{"compound": "the reaction CO2* → CO* + O* on Mo(110) precovered with 6.2 O per nm²", "system": "1.12 nm² cell", "method": "r²SCAN+rVV10//rev-vdW-DF2", "remark": "the same calculation in rev-vdW-DF2 missed its lab check on clean surfaces' barriers; the layer rearranges into a higher form than its reference, and a lower one may exist", "forward barrier E_a,fwd, referenced to the adsorbed reactant [eV]": 0.30, "reverse E_a relative to isolated adsorbed products [eV]": 1.87, "change in apparent activation energy relative to the clean surface, both measured from the gas phase [eV]": 0.63}
{"compound": "hydroxylated α-cristobalite SiO2(101) (single silanols, 4.9 OH/nm²)", "system": "band of the O-H stretch of weakly hydrogen-bonded OH bonded to Si (one mode per cell) at the reacting site after the step Mo(CO)6 → Mo(CO)5* + CO, 1.6 nm² cell", "method": "rev-vdW-DF2", "remark": "the product may have lower forms", "d_avg of the bonds involved in the stretching mode [Å]": 0.973}
{"compound": "reaction Mo(Cp)* → Mo* + (Cp)* on Si-terminated Mo3Si(110)", "method": "RPBE//rev-vdW-DF2", "remark": "this method puts whole depositions too far uphill", "ΔE_rxn (species adsorbed separately) [eV]": 2.23}
{"compound": "amorphous Si2N2O with 1.7 NH2, 3.4 OH and 3.4 NH per nm²", "system": "SiCl4 adsorbed, 1.18 nm² cell", "method": "transition-state theory on HSE06-D3(BJ)//r²SCAN+rVV10", "remark": "not checked against measurements; one patch of a glass that a learned potential made; the slab has a lower form", "Arrhenius activation energy for molecular desorption (250 °C) [eV]": 0.45, "log10 of the molecular desorption rate constant in s⁻¹ at 150 °C": 10.3, "log10 of the molecular desorption rate constant in s⁻¹ at 250 °C": 11.3, "log10 of the molecular desorption rate constant in s⁻¹ at 350 °C": 12.0, "log10 of the molecular desorption rate constant in s⁻¹ at 450 °C": 12.5}
{"compound": "the aqueous cleavage of the Si-O bond of SiF3-OSi(OH)3 (a cluster model of SiO2) by F⁻", "system": "3 further explicit waters, etchant at 1 mol/L, associative path", "method": "ωB97M-V/SMD//B3LYP-D4", "remark": "this method missed its lab check; the change with temperature is unreliable", "Gibbs energy of activation at 80 °C taken as the largest increase from the reactants or any preceding minimum [kJ/mol]": 44.3, "log10 of the reaction rate per bond in 1/s from the Eyring equation at 80 °C with 1 M etchant": 6.3}
{"compound": "clean W(110)", "system": "reaction Hf(NMe2)4 → Hf(NMe2)3* + NMe2* (Hf(NMe2)4 = tetrakis(dimethylamido)hafnium) at a full inhibitor layer of C6H6 (bound by C6H6 → C6H5* + ½ H2; 2.7 per nm²), 1.48 nm² cell, gas at 10 Pa", "method": "transition-state theory on rev-vdW-DF2//r²SCAN+rVV10", "remark": "not checked against measurements; from a constrained structure, not a true saddle; the inhibitors move aside, over an unknown barrier; with estimated vibrations", "log10 of the forward rate constant from the adsorbed state (s⁻¹) at 250 °C": -20.1}
{"compound": "gaseous Al(CF3)3", "system": "name: tris(trifluoromethyl)aluminium", "method": "ωB97M-V//ωB97X-D3(BJ)", "proportion of Al 3p character in the extra electron's orbital in the optimised anion structure [%]": 54, "proportion of Al 3s character in the extra electron's orbital in the optimised anion structure [%]": 24, "proportion of F 2p character in the extra electron's orbital in the optimised anion structure [%]": 5, "proportion of C 2p character in the extra electron's orbital in the optimised anion structure [%]": 5, "weight of the relaxed anion's excess-electron orbital outside the span of the occupied free-atom shells [%]": 8, "r.m.s. radius of the attached electron's orbital in the geometry-optimised anion [Å]": 1.8}
{"compound": "cubic platinum", "space_group": "Fm-3m", "system": "in shear on (001) along [100], other stresses relaxed", "method": "r2SCAN", "remark": "a lower, probably false magnetic state was set aside", "elastic strain energy per atom at a shear strain of 5.2% [meV/atom]": 4.9, "elastic strain energy per atom at a shear strain of 7% [meV/atom]": 7.1, "elastic strain energy per atom at a shear strain of 10.5% [meV/atom]": 7.7}
{"compound": "β-gallium oxide", "space_group": "C2/m", "system": "S substituting for O, threefold (two octahedral Ga neighbors) O site, neutral, 1e20 defects/cm³", "method": "HSE06 (partly with r²SCAN force constants) + T-matrix and Boltzmann transport", "remark": "the same calculation in r2SCAN missed its lab check", "mean defect-induced phonon scattering rate at 1.5 THz [ns⁻¹]": 0.51, "mean defect-induced phonon scattering rate at 2 THz [ns⁻¹]": 2.7, "mean defect-induced phonon scattering rate at 3 THz [ns⁻¹]": 15, "mean defect-induced phonon scattering rate at 4 THz [ns⁻¹]": 61, "mean defect-induced phonon scattering rate at 6 THz [ns⁻¹]": 54}
{"compound": "(0001) face of beta-Si3N4 carrying 6.0 NH2 sites and 6.0 NH sites per nm²", "system": "band of the antisymmetric N-H stretch of NH2 bonded to Si (one mode per cell) at the reacting site after the step Mo(CO)6 → Mo(CO)5* + CO, 1.5 nm² cell", "method": "rev-vdW-DF2", "remark": "not checked against measurements; the product may have lower forms", "absolute IR intensity A per cell (E-field perpendicular to the surface) [km/mol]": 0.5}
{"compound": "NbAs", "space_group": "I41md", "system": "free-standing 1.02 nm diameter [100] nanowire, 16 atoms per repeat, as Nb8As8", "method": "PBEsol on rescaled r²SCAN geometries", "remark": "partly reconstructed from the ideal cut", "max. site magnetic moment [μB]": 0.82, "min. on-site moment μ_min (negative if antiparallel to μ_max) [μB]": -0.03, "net magnetic moment per 16-atom cell (sum of atomic moments) [μB]": 1.53}
{"compound": "fcc Al(111) under a thin melt-quenched SiOCH layer", "system": "layer of 52 atoms per nm², mean of 2 samples, 111 Å² surface cell", "method": "LAK + Boltzmann transport", "remark": "the same calculation in r2SCAN missed its lab check; a learned potential made the layer", "drift-momentum loss fraction 1 − p on electron scattering (specular = 0)": 0.872, "dρ/d(1/t) per surface in the thick-film limit [μΩ cm nm]": 8.43}
{"compound": "amorphous HfO2", "system": "reaction Hf-O + H2O → Hf-OH + H-O of one molecule with one Hf-O bond, at one 1.92 Å bond picked for a low transition state and for a low product, with the attacked Hf bonded to 7 O, and the leaving O to 2 Hf at an angle of 113° to the bond, in the product", "method": "r²SCAN+rVV10", "remark": "a learned potential made the glass; other bonds change too; the attacked bond doesn't fully break", "r(Hf_attacked–O_leaving) [Å]": 2.07, "interatomic distance from the attacked Hf center to the O of the reacting molecule [Å]": 2.19, "r(O_mol···H_transferred) [Å]": 1.96, "d(O_leaving–H_transferred) [Å]": 0.97}
{"compound": "HCl attack on a Ga(OH)2(H2O)-OGa(OH)2(H2O) cluster representing Ga2O3 with Ga–O bond rupture in aqueous medium", "system": "3 further explicit waters, etchant at 1 mol/L, its parts already together, a path on which the metal first binds the new group", "method": "B3LYP-D4/C-PCM", "remark": "this method missed its lab check; the metal has fewer neighbors than in many solids, so may react far more easily than its film; the metal may hold too few waters; ωB97M-V's barriers on metals are below measured ones; forms with a further bridge, which can be much lower, were left out", "Gibbs free energy at 25 °C of the upper point relative to the lower point (points taken from the ωB97M-V barrier) [kJ/mol]": 35.4}
{"compound": "gaseous IrMeF3⁻", "system": "triplet, anion of: trifluoro(methyl)iridium", "method": "ωB97M-V//ωB97X-D3(BJ)", "remark": "the singlet is spin-contaminated, so the true gap is probably about twice this", "E(singlet) − E(triplet) [eV]": 0.39}
{"compound": "clean NiAl(110)", "system": "Si atom (bonded to H and 3 N) of intact adsorbed SiH(NMe2)3, coverage 1.08 per nm²", "method": "r²SCAN ΔSCF on r²SCAN+rVV10 geometries", "remark": "its lab check passed, but had no case like this; at best metastable, as a reacted form is lower; the hole is probably overscreened in this small cell", "binding energy of the Si 2p3/2 photoemission line (zero at the Fermi level, calibrated using one measured line) [eV]": 102.22}
{"compound": "amorphous InGaZnO4", "system": "In atom (neighbours O at 2.06, 2.07, 2.12, 2.17, 2.34 and 2.55 Å; nearest metal Ga at 2.89 Å; 3.3 Å from the defect) at interstitial H (charge 0; as H on metal; nearest metals Zn at 1.8 Å, Zn at 2.3 Å, In at 3.2 Å, Ga at 3.2 Å and In at 3.3 Å)", "method": "LAK on r²SCAN geometries", "remark": "a learned potential made the glass; the structure isn't a minimum in HSE06; the isotropic part lacks core polarization; this form is never the stable one in HSE06", "isotropic ¹¹⁵In HFCC [MHz]": -17.7, "principal value of A(¹¹⁵In) with the smallest magnitude [MHz]": -17.2, "principal value of A(¹¹⁵In) with the second-largest magnitude [MHz]": -17.8, "¹¹⁵In hyperfine coupling tensor principal component (largest in magnitude) [MHz]": -18.1}
{"compound": "P63mc GaN containing 2.7×10²¹ cm⁻³ of Ge_N substitutional defects (6.25% of N sites)", "system": "periodic array of neutral dopants, at the undoped r2SCAN lattice, no spin-orbit coupling", "method": "TASK on r²SCAN geometries", "remark": "not checked against measurements; the valence band edge is ill-defined", "calculated mean energy of the lowest majority-spin Ge p level in the gap (above the valence band edge) [eV]": 0.480, "calculated bottom of the lowest majority-spin Ge p level in the gap (above the valence band edge) [eV]": -0.170, "calculated top of the lowest majority-spin Ge p level in the gap (above the valence band edge) [eV]": 0.880, "filling of the lowest majority-spin Ge p level in the gap [%]": 100, "share on Ge of the lowest majority-spin Ge p level in the gap [%]": 30}
{"compound": "Pca2_1 Hf0.5Zr0.5O2 (101) slab in vacuum (6 cation layers)", "system": "polar axis c, Hf and Zr in alternate planes, with 3 H2O taken up on each face and 1 × (H⁺ taken off on the positive face and H⁺ added on the negative face) per 37 Å² cell", "method": "r²SCAN+rVV10", "remark": "not checked against measurements", "specific surface energy (mean of both faces, relative to the crystal and free H2O at 0 K) [J m⁻²]": -0.1, "E_rel w.r.t. monoclinic P21/c bulk and H2O(g) at 0 K [meV per cation]": 0.1, "energy of the parent bulk crystal relative to the bulk monoclinic (P21/c) phase [meV per cation]": 38.7, "H2O uptake energy per cell with respect to the clean slab (negative values favor uptake) [eV]": -10.315}
{"compound": "the reaction Mo(N(CH3)2)(NH3)* → Mo(NH3)* + N(CH3)2* on Mo/N-terminated β-Mo2N(001)", "method": "optB88-vdW//rev-vdW-DF2", "remark": "the same calculation in rev-vdW-DF2 missed its lab check", "forward barrier E_a,fwd, referenced to the adsorbed reactant [eV]": 0.87}
{"compound": "surface step CHCHC* + O* → CCHC* + OH* on the (0001) face of ruthenium", "method": "harmonic transition-state theory on RPBE//rev-vdW-DF2", "log10 of the forward rate constant in s⁻¹ at 200 °C, per site at unit coverages": -3.9, "log10 of the forward rate constant in s⁻¹ at 300 °C, per site at unit coverages": -0.9, "log10 of the forward rate constant in s⁻¹ at 400 °C, per site at unit coverages": 1.3, "log10 of the reverse rate coefficient in s⁻¹ per surface site at 300 °C, for unit coverages of the reacting species": 5.6}
{"compound": "cubic copper", "space_group": "Fm-3m", "system": "In impurity on the (111) surface, unreconstructed, with the A step (close-packed, with a square microfacet), on the vicinal (557) surface with terraces 12.4 Å wide, one In per 7.6 Å of step, with In in place of a top-layer Cu atom at the step's foot", "method": "PBEsol", "remark": "converged only to about 0.04 eV", "work function minus that of the bare surface [eV]": 0.05}
{"compound": "clean (001) surface of silicon with 2×1 periodicity", "system": "reaction Si2H6(g) → Si2H5* + H* (dissociative adsorption; Si2H5 goes to the Si atom and H to the As atom) at the two atoms of one dimer (bare Si and bare As), 2.36 nm² cell", "method": "rev-vdW-DF2//r²SCAN+rVV10", "remark": "not checked against measurements; its electronic state is in doubt", "E_rxn (product vs. separated reactants) [eV]": -1.13}
{"compound": "Si-N bond breaking in silicon nitride (modeled by the cluster Si(OH)3-N(SiH3)2) by an aqueous etchant of HF plus HCl", "system": "3 further explicit waters, etchant at 1 mol/L, its parts already together, associative path", "method": "PBE0-D3(BJ)/SMD//B3LYP-D4", "remark": "this method missed its lab check; ωB97M-V's Si-N barriers are far below those from measured etch rates", "Gibbs energy of activation at 25 °C taken as the largest increase from the reactants or any preceding minimum [kJ/mol]": 56.9, "log₁₀(k_TST/s⁻¹) per bond (25 °C, [preassociated etchant] = 1 M)": 2.8}
{"compound": "zinc-blende cadmium sulfide", "space_group": "F-43m", "system": "Si at an interstitial site", "method": "r²SCAN with HSE06 band edges", "remark": "a lower state may be missing; a further charge may be stable", "q_min (lowest stable charge state) [e]": 0.00}
{"compound": "gaseous SiHClBr", "system": "name: bromochlorosilyl radical", "method": "r²SCAN-D4//ωB97X-D3(BJ)", "adiabatic ionisation energy [eV]": 7.84}
{"compound": "isolated neutral N–Tc atom pair", "system": "lowest electronic state found, classical scattering by the repulsive part of the potential, by centre-of-mass energy", "method": "scalar-relativistic CCSD(T)", "remark": "not checked against measurements", "momentum-transfer cross section at 100 eV [Å²]": 2.39, "momentum-transfer cross section at 300 eV [Å²]": 1.50, "momentum-transfer cross section at 1000 eV [Å²]": 0.746}
{"compound": "(31-40)-plane 180° domain wall of wz-AlN", "system": "an IDB* with a kink every 3½ cells, whose step moves those kinks, at +1% biaxial strain across the polar axis", "method": "r²SCAN+rVV10", "remark": "not checked against measurements", "domain wall formation energy per unit area [mJ/m²]": 271.6, "activation energy per unit area for moving the entire domain wall one step [mJ/m²]": 132.8, "field needed to eliminate the energy barrier to moving the whole wall at 0 K [MV/cm]": 25, "difference in polarization between the domains on either side of the wall [μC/cm2]": 260.3}
{"compound": "IrSi", "space_group": "Pnma", "system": "interstitial O, another low site, O next to 2 Si and 1 Ir, 1.39 Å from the nearest ideal Si site", "method": "RPBE on rescaled r²SCAN geometries", "remark": "not checked against measurements", "ΔE without ZPE vs. the lowest-energy r2SCAN site (O next to 1 Si and 3 Ir) [eV]": -0.04}
{"compound": "amorphous MoO3 with an OH density of 4.1 nm⁻², as a model of native Mo oxide", "system": "butanethiol adsorbed, 1.46 nm² cell, gas at 10 Pa", "method": "transition-state theory on r²SCAN+rVV10", "remark": "not checked against measurements; one patch of a glass that a learned potential made", "log₁₀ of the equilibrium fractional surface coverage of the undissociated molecule at 250 °C, reactions excluded": -5.8}
{"compound": "a shorted capacitor of tetragonal (P4mm) PbTiO3 (001) between Pt(001) electrodes", "system": "16 cation planes thick, ending in TiO2 below and PbO above, fcc Pt strained to fit the film, abrupt single-domain model, polarized away from the top interface, at the interface that the polarization points toward", "method": "r²SCAN+rVV10", "remark": "not checked against measurements", "2D density of O(film)···Pt(electrode) close contacts [per nm²]": 13.3, "smallest interatomic separation between film-side O and electrode-side Pt [Å]": 2.31, "average O(film)–Pt(electrode) contact distance [Å]": 2.36, "2D density of Ti(film)···Pt(electrode) close contacts [per nm²]": 26.6, "smallest interatomic separation between film-side Ti and electrode-side Pt [Å]": 2.79, "average Ti(film)–Pt(electrode) contact distance [Å]": 2.80}
{"compound": "gallium zinc oxide (amorphous, 2 Ga per 1 Zn)", "system": "Ga atom (neighbours O at 1.83, 1.87, 1.89 and 1.96 Å; nearest metal Zn at 2.76 Å; 1.63 Å from the defect) at an O vacancy (charge +1; the missing O was bonded to 3 Ga; nearest metals Ga at 1.6 Å, Ga at 1.8 Å, Ga at 1.9 Å, Ga at 3.3 Å and Zn at 3.5 Å)", "method": "LAK on r²SCAN geometries", "remark": "not checked against measurements; a learned potential made the glass; it may ionize in a larger cell; the isotropic part lacks core polarization; this form is never the stable one in HSE06", "isotropic ⁶⁹Ga hyperfine interaction A_iso [MHz]": 462, "smallest-magnitude principal value of the ⁶⁹Ga hyperfine tensor [MHz]": 439, "⁶⁹Ga hyperfine coupling A_yy (intermediate-magnitude principal value) [MHz]": 442, "⁶⁹Ga hyperfine coupling A_zz (largest-magnitude principal value) [MHz]": 504}